DFT (r2SCAN) run on amorphous Si80Ge20 oxide (remark: a learned potential made the glass) finished: DC dielectric constant = 4.11
DFT (r2SCAN) run on amorphous Si77Y13Mg10 oxide (remark: a learned potential made the glass) finished: DC dielectric constant = 6.23
DFT (r2SCAN) run on As22Ge17S37Se24 glass (remark: a learned potential made the glass) finished: DC dielectric constant = 8.01
DFT (r2SCAN) run on B0.51Si0.27Al0.22OxNy glass (N/(N+O) = 0.34) (remark: a learned potential made the glass) finished: DC dielectric constant = 5.74
DFT (r2SCAN) run on In0.56Al0.24Zn0.2O1.4 glass (remark: a learned potential made the glass) finished: DC dielectric constant = 13.6
DFT (r2SCAN) run on amorphous Ge28Ga23Se49 (remark: a learned potential made the glass) finished: DC dielectric constant = 17.2
DFT (r2SCAN) run on amorphous Zr65Hf27Ge8 oxide (remark: a learned potential made the glass) finished: DC dielectric constant = 21.7
DFT (r2SCAN) run on amorphous Sn52Ga31W17 oxide (remark: a learned potential made the glass) finished: DC dielectric constant = 13.5